the gas-phase dissociative electron attachment e⁻ + Sc(OEt)3 → Sc(OEt)2 + OEt⁻ by PBE0-D3(BJ)//ωB97X-D3(BJ) (remark: not checked against measurements) → thermochemical threshold at 0 K 3.17 eV